First-principles data

r2SCAN + Boltzmann transport with a constant mean free path predicts that bcc tantalum (geometry optimized at the r²SCAN level) (remark: this method missed its lab check) has an ordinary low-field Hall coefficient RH at 295 K (negative for electrons) of 0.939 ×10⁻¹⁰ m³/C.
r²SCAN predicts that the C-F pair (C_Si–F_O) in α-quartz silica (charge state -1) (remark: such values missed their lab check) has a ΔEB(O 1s) w.r.t. perfect bulk (initial-state approx., 1 atom, 1.8 Å from defect center) of -0.77 eV, a ΔEB(O 1s) w.r.t. perfect bulk (initial-state approx., 1 atom, 2.0 Å from defect center) of -0.72 eV, a ΔEB(O 1s) w.r.t. perfect bulk (initial-state approx., 1 atom, 2.4 Å from defect center) of -1.27 eV, a ΔEB(O 1s) w.r.t. perfect bulk (initial-state approx., 1 atom, 2.5 Å from defect center) of -0.74 eV, a ΔEB(O 1s) w.r.t. perfect bulk (initial-state approx., 1 atom, 2.6 Å from defect center) of -1.36 eV and a ΔEB(O 1s) w.r.t. perfect bulk (initial-state approx., 1 atom, 2.8 Å from defect center) of -1.83 eV.
r2SCAN + transition-state theory with a kT/h prefactor gives oxygen vacancy (V_O) close to the interface between amorphous HfO2 and amorphous In2O3 (2.4 Å into the amorphous In2O3 from interface 1, total charge +2, reaction: H in the O vacancy + H on a nearby anion → the vacancy + H2) (remark: one path at one site in one model; may include a change elsewhere in the stack; not checked against measurements) a log10(k_rev/s⁻¹) with zero-point energy correction at 125 °C of 10.5 and a log10(k_rev/s⁻¹) with zero-point energy correction at 400 °C of 11.7.
RPBE//rev-vdW-DF2 predicts that the elementary step CH2C(O)CHC(CH2)O* → CH2C(O)CHC(CH)O* + H* on CO-covered Ru(0001) with 3.9 preadsorbed CO per nm² (simulation cell of 1.02 nm² in the surface plane) has an activation energy from the adsorbed reactant of 0.95 eV, a reverse activation energy relative to the separately adsorbed products of 0.72 eV and a ΔΔE_TS (covered − clean, each vs. gas phase) of 0.72 eV.
r²SCAN gives an O atom (bonded to 1 In and 2 Ga; 2.73 Å from the defect) at interstitial H (charge -1; as H on metal; nearest metals Zn at 1.6 Å, Ga at 1.8 Å, Ga at 2.7 Å, In at 3.1 Å and Ga at 3.3 Å) in amorphous InGaZnO4 (a-InGaZnO4) (remark: such values missed their lab check; a learned potential made the glass; usually not the lowest form at this charge) a nuclear quadrupole coupling constant C_Q of ¹⁷O of 4.87 MHz and a ηQ of 0.61.
r²SCAN predicts that an O atom (bonded to 1 Ga and 3 Zn; 3.98 Å from the defect) at interstitial H (charge -1; as a hydroxyl; nearest metals Ga at 2.4 Å, Ga at 2.5 Å, Zn at 2.5 Å, Ga at 2.7 Å and Ga at 2.9 Å) in a-GaZnO (Ga:Zn = 1:1) (remark: not checked against measurements; a learned potential made the glass; metals trap two of the electrons, and in HSE06 such forms are almost never as stable as charge +1; includes a lasting rearrangement of the glass; without the cell's charged background, about 0.2 eV higher per unit of positive charge; with the core hole its sign may differ) has an O 1s BE shift (initial state only) vs. mean O BE of the defect-free film of -0.60 eV and an initial-state O 1s core-level shift (CLS) from the same atom's binding energy in the pristine structure of -0.10 eV.
harmonic transition-state theory on rev-vdW-DF2 gives the dissociation of adsorbed NHN into adsorbed NH and N on Hf/N-terminated HfN(100) (remark: this method missed its lab check on barriers; the program warned about an electronic state; only an estimate, as no saddle converged) a 200 °C forward rate constant, log10(k/s⁻¹) of 0.8, a 300 °C forward rate constant, log10(k/s⁻¹) of 2.9, a 400 °C forward rate constant, log10(k/s⁻¹) of 4.5 and a 300 °C reverse rate constant per site at unit coverages, log10(k/s⁻¹) of 4.0.
scalar-relativistic ωB97M-V gives an isolated pair of neutral Kr atoms (lowest electronic state found, classical scattering by the repulsive part of the potential, by centre-of-mass energy) (remark: the same calculation in r2SCAN missed its lab check on noble gases' repulsion below 80 eV) a transport cross section at 100 eV of 5.18 Å², a transport cross section at 300 eV of 2.96 Å², a transport cross section at 1000 eV of 1.51 Å² and a transport cross section at 3000 eV of 0.789 Å².
r2SCAN+rVV10 predicts that polar orthorhombic (Pca21) Hf0.5Zr0.5O2 with Y on 6.25% of the cation sites and compensating vacancies on 1.56% of the O sites ((001) film, -2% biaxial strain, one Hf15Zr15Y2O63 SQS) (remark: not checked against measurements) has an average clamped static dielectric constant of 21.6, an out-of-plane static dielectric constant at fixed strain of 24.2, a mean optical dielectric constant of 4.83, a static dielectric constant for E ∥ a (long axis), clamped cell of 18.6, an εb at fixed strain (static) of 21.9 and a κ along the polar axis c (static, fixed strain) of 24.2.
GGA-PBEsol gives boron-doped AlN, rocksalt phase, doping level 8.33% of cation sites (cell and ions relaxed to zero stress, single Al44B4N48 SQS cell) (remark: the same calculation in r2SCAN+rVV10 missed its lab check) an energy relative to the wurtzite phase of 300.1 meV per formula unit.
HISS predicts that the vacancy-F pair (V_Si–F_i) in zinc-blende SiGe (atomically ordered alloy, net magnetization 2 μB/cell (q = -1), 1 μB/cell (q = -2)) (remark: the same atoms are lower as another defect; the spin is unsure; this method missed its lab check) has a (-/2-) CTL above the VBM of 1.30 eV and a (-/2-) CTL below the CBM of 0.05 eV.
HSE06-D3(BJ)//r2SCAN+rVV10 gives the reaction O-H* + HfCp(NMe2)3 → O-Hf(C5H5)(NMe2)2* + HNMe2 (HfCp(NMe2)3 = (cyclopentadienyl)tris(dimethylamido)hafnium) at a full inhibitor layer of hexafluoroacetylacetone (enol) (bound by Hhfac + OH* → C5HO2F6* + H2O; 2.5 per nm²), less one molecule per cell, on OH-terminated amorphous HfO2 (6.7 OH nm⁻²) (lateral cell area: 1.19 nm²) (remark: not checked against measurements; one patch of a glass that a learned potential made; the reference layer relaxed to a lower form) a ΔE_rxn (separated reactants → adsorbed products) of -0.92 eV and a ΔE, separated reactants → separated products of -0.26 eV.